{"compound": "O at a subsurface interstitial site of Al-terminated θ-CuAl2(001)", "system": "weakest-bound O at 9.6 atoms/nm² (7/cell), most stable site at 2.15–5 Å depth, others still adsorbed", "method": "rev-vdW-DF2", "remark": "the layer reconstructs the surface, and other reconstructions may be lower; a whole plane shifted sideways, so it may depend on the slab's size", "largest atomic displacement in the host lattice caused by all the cell's oxygen atoms together [angstrom]": 0.90, "substrate deformation energy per supercell caused by all its O atoms [eV]": 2.24}
{"compound": "amorphous 2:1:3 indium-gallium-zinc oxide", "system": "In atom (bonded to 6 O; 3.62 Å from the defect) at an O vacancy (charge 0; the missing O was bonded to 1 In and 2 Zn; nearest metals In at 1.2 Å, Zn at 2.3 Å, Zn at 2.4 Å, In at 3.0 Å and Zn at 3.1 Å)", "method": "HSE06 on r2SCAN geometries", "remark": "such values missed their lab check, which had only other elements; a learned potential made the glass; includes a lasting rearrangement of the glass", "¹¹⁵In quadrupole coupling C_Q (eQV_zz/h) [MHz]": -244}
{"compound": "InGaZnO4", "space_group": "P2/m", "system": "Co on Ga's site, Ga and Zn ordered in rows, charge +1, spin 3/2, about Cs symmetry, nucleus: In with 6 O at 2.15 to 2.31 Å, 3.68 Å from the atom with the most spin", "method": "PBEsol on HSE06 geometries", "remark": "the ground state is unsure; the isotropic part lacks core polarization", "¹¹⁵In isotropic hyperfine constant [MHz]": -2.20, "¹¹⁵In dipolar hyperfine coupling T (A∥ = A_iso + 2T) [MHz]": 0.25}
{"compound": "SiO2 glass of ordinary density modelled by the bond-switching method", "system": "reaction Si-O + H2O → Si-OH + H-O of one molecule with one Si-O bond, one bond chosen for product stability, 1.64 Å long, coordination 4 O at the attacked Si and 2 Si at the leaving O, angle at that O 143°", "method": "transition-state theory on r2SCAN+rVV10", "remark": "not checked against measurements; the glass is a bond-switching model; no tunnelling or back reaction", "common logarithm of the preexponential factor A in s⁻¹ (T = 25 °C, zero-point contribution included)": 13.7, "common logarithm of the rate constant in s⁻¹ at T = 400 °C, given a molecule neighboring the bond": 4.9, "common logarithm of the rate per bond in s⁻¹ at sorption equilibrium with 1 bar of gas at 400 °C": -0.4, "common logarithm of the preexponential factor A in s⁻¹ (T = 400 °C, zero-point contribution included)": 12.6, "common logarithm of the rate constant in s⁻¹ at T = 900 °C, given a molecule neighboring the bond": 7.9, "common logarithm of the rate per bond in s⁻¹ at sorption equilibrium with 1 bar of gas at 900 °C": 1.9}
{"compound": "reaction AlH2(Cp)* → AlH2* + (Cp)* on Al/Sc-terminated Al3Sc(111)", "method": "r2SCAN+rVV10//rev-vdW-DF2", "remark": "the same calculation in rev-vdW-DF2 missed its lab check", "barrier height from the adsorbed reactant to the transition state [eV]": 0.19, "ETS relative to the gas-phase reactant [eV]": -1.68}
{"compound": "amorphous 2:1:1 indium-gallium-zinc oxide", "system": "O atom (bonded to 3 In and 1 Ga at 1.91 to 2.51 Å), quenched structure 2, no defects", "method": "LAK on r2SCAN geometries", "remark": "such values missed their lab check; a learned potential made the glass", "nuclear quadrupole coupling constant C_Q of ¹⁷O [MHz]": -2.55}
{"compound": "sublimation Ga2(mmp)2(Me)4(s) → Ga2(mmp)2(Me)4(g)", "system": "molecular crystal, SG P21/c, 2 f.u./primitive cell, hypothetical packing modeled on the In analog", "method": "r2SCAN+rVV10//rev-vdW-DF2", "remark": "the same calculation in rev-vdW-DF2 missed its lab check on differences between like compounds", "magnitude of the static lattice energy (vibrations neglected) [kJ/mol]": 124.7, "enthalpy change on sublimation at 298 K [kJ/mol]": 119.8}
{"compound": "*C2H4 → *CH2CH + *H over Mo(321)", "method": "harmonic transition-state theory on r2SCAN+rVV10//rev-vdW-DF2", "remark": "the same calculation in rev-vdW-DF2 missed its lab check on barriers", "log10(kf/s⁻¹) at 200 °C": 8.2, "log10(kf/s⁻¹) at 300 °C": 9.2, "log10(kf/s⁻¹) at 400 °C": 9.8, "base-10 logarithm of the per-site reverse rate constant in s⁻¹ at 300 °C and unit coverages": 3.2, "log10 of the reaction probability per incident gas molecule at 300 °C": 0.0}
{"compound": "theta-Al2O3", "system": "vacancy-vacancy pair (V_Al–V_O), charge 0, spin 1/2, on the Al site with 4 O at a mean 1.77 Å and the O site with 3 Al at a mean 1.83 Å, about Cs symmetry, nucleus: Al with 6 O at 1.88 to 1.96 Å, part of the defect, 3.6 Å from the atom with the most spin", "method": "DD-PBE0 on HSE06 geometries", "remark": "the isotropic part lacks core polarization", "a_iso(²⁷Al) [MHz]": -0.44, "b(²⁷Al) = (A∥ − A_iso)/2 [MHz]": 0.43}
{"compound": "amorphous TiO2 with 4.1 OH per nm²", "system": "reaction O-H* + RuCpEt(CO)2 → O-RuEt(CO)2* + CpH (RuCpEt(CO)2 = dicarbonyl(cyclopentadienyl)(ethyl)ruthenium), 1.46 nm² cell", "method": "r2SCAN+rVV10", "remark": "one patch of a glass that a learned potential made", "length of the new Ru-O bond in the product [angstrom]": 1.94}
{"compound": "electron-induced dipolar dissociation of gaseous NHCl2 into H⁻ and NCl2⁺", "method": "r2SCAN-D4//ωB97X-D3(BJ)", "remark": "not checked against measurements", "thermodynamic threshold energy at 0 K [eV]": 12.45}
{"compound": "cubic BAs", "space_group": "F-43m", "system": "P on B's site, charge +2, no free-carrier scattering, 1e20 defects/cm³", "method": "HSE06 (partly with r2SCAN force constants) + T-matrix and Boltzmann transport", "remark": "the same calculation in r2SCAN missed its lab check on dopants that give free carriers; from a small supercell, whose images affect the defect strongly", "phonon thermal conductivity at 300 K with the defect's mass mismatch but unchanged force constants [W m-1 K-1]": 807, "phonon thermal conductivity at 300 K with defect-induced force-constant changes but no mass difference [W m-1 K-1]": 343}
{"compound": "the gas-phase dissociative electron attachment e⁻ + SnMeF → SnF⁻ + CH3", "method": "B2GP-PLYP-D3(BJ)//ωB97X-D3(BJ)", "remark": "not checked against measurements", "thermodynamic threshold energy at 0 K [eV]": 1.32}
{"compound": "SiMe3(NMe2) adsorbed on bare wurtzite ZnO(10-10)", "system": "coverage 0.75 per nm², intact", "method": "r2SCAN+rVV10", "Bader charge on the adsorbate (net, positive for electron loss) [e]": 0.14, "adsorption-induced change in vacuum level, ΔE_vac [eV]": -1.02}
{"compound": "antipolar orthorhombic (Pbca) ZrO2 with Y on 6.25% of the cation sites and compensating vacancies on 1.56% of the O sites, with the dopants filling adjacent cation planes in turn, normal to the polar phase's c axis", "system": "Zr30Y2O63 supercell, zero stress", "method": "r2SCAN meta-GGA", "remark": "not checked against measurements", "total energy difference with respect to the polar Pca2_1 polymorph [meV per formula unit]": -8.0}
{"compound": "*CH3CHO → *CH3CO + *H over Rh(111)", "method": "r2SCAN+rVV10//rev-vdW-DF2", "remark": "the same calculation in rev-vdW-DF2 missed its lab check; the saddle is mainly another motion than the bond's breaking; the slab's lower magnetic state isn't used", "barrier height from the adsorbed reactant to the transition state [eV]": 0.27, "ETS relative to the gas-phase reactant [eV]": -1.01}